Compound & Space group & Method & Mass per unit volume [g/cm3] & Energy relative to competing phases [meV/atom] & Cohesive energy [eV/atom] \\
\hline
KBiF4 & P21/m & DFT (r2SCAN) & 5.91 & 23 & 3.88 \\